## TaN (tantalum nitride) in No. 189, Mo dissolved, chemical potentials bounded by the elemental phases or spontaneous vacancy formation, competing compounds not considered
PBEsol on r²SCAN geometries results
remark: the same calculation in r2SCAN missed its lab check; may not be converged with the cell's size; this route is in doubt
equilibrium activation energy of diffusion by Ta vacancies, from its most stable site (Ta-rich): 7.00 eV
equilibrium activation energy of diffusion by Ta vacancies, from its most stable site (N-rich): 4.31 eV